DFT results

W(CH₃)Cl₄* dissociation into WCl₄* and CH₃* on W(110) | rev-vdW-DF2 | tungsten-carbon distance in the activated complex (bond being broken): 2.62 Å | imaginary frequency of the transition state (magnitude, rigid slab): 40 cm^-1 | q_Bader(ads) at the TS: -1.62 e | ZPVE correction to the forward barrier height: -0.09 eV